Calculated properties

PBEsol predicts that CsBrF6 (R-3m) has an enthalpy of formation of -1.61 eV atom⁻¹.
LDA predicts that Zn3WN4 (I-42m, tetragonal) has a V/N of 11.7 Å³ per atom.